Calculated properties

Compound; Case; Functional; Remark; Common logarithm of the rate constant of the back reaction in s⁻¹ per site, at 300 °C and unit coverages
the reaction Co(CH3NC(CH3)NCH2)* → Co* + CH3NC(CH3)NCH2* on Co/Si-terminated CoSi(100) precovered with 6.8 SiCl per nm²; 1.17 nm² cell; harmonic transition-state theory on RPBE//rev-vdW-DF2; "the layer rearranges into a higher form than its reference, and a lower one may exist; an adsorbed state may be short-lived; the layer has a lower arrangement that the search missed; the saddle has no imaginary mode on a rigid slab; the layer rearranges into a lower form than its reference"; 6.4
the reaction CH2NH* → CHNH* + H* on Al-terminated Al3Ta(110); -; harmonic transition-state theory on optB88-vdW//rev-vdW-DF2; "the same calculation in rev-vdW-DF2 missed its lab check on barriers; a lower minimum than the products' lies just after the saddle"; 9.0